{"compound": "CuAlSeS", "space_group": "I212121", "method": "r2SCAN", "formation energy per atom [eV/atom]": -0.85}
{"compound": "Nd4SbTe3", "space_group": "Cmmm", "method": "r²SCAN+rVV10", "formation energy per atom [eV/atom]": -1.66}
{"compound": "YScO3", "space_group": "P63cm, no. 185", "method": "r2SCAN", "formation energy per atom [eV/atom]": -3.84}
{"compound": "DyCoB4", "space_group": "Pbam, no. 55", "method": "r2SCAN", "formation energy per atom [eV/atom]": -0.61}